Simulation summary

We ran HSE06 on r2SCAN geometries on an In atom (bonded to 5 O and 1 H; to 5 O without the defect; 2.04 Å from the defect) at interstitial H (charge -1; as H on metal; nearest metals In at 1.8 Å, In at 2.0 Å, In at 3.3 Å, Zn at 3.4 Å and Ga at 3.4 Å) in amorphous InGaZnO4 of low density (5.53 g/cm³) (remark: such values missed their lab check, which had only other elements; a learned potential made the glass; usually not the lowest form at this charge) and found that its ¹¹⁵In quadrupolar coupling constant C_Q is 173 MHz.